Calculated properties

Formula & System & Method & Remark & Mean bond distance of the stretching bonds [Å] \\
\hline
hydroxylated α-cristobalite SiO₂(101) (single silanols, 4.9 OH/nm²) & band of the Si-O stretch of O bonded to Mg and Si (the lower in wavenumber of 2 such; one mode per cell) at the reacting site before the step Mg-O-H* + HfCl4 → Mg-O-HfCl3* + HCl (earlier: MgCp2 binds at O-H and loses Cp as CpH, then H2O replaces the grafted group's Cp with OH, releasing CpH), 1.6 nm² surface cell & rev-vdW-DF2 & other bonds also changed, which the equation doesn't show & 1.594 \\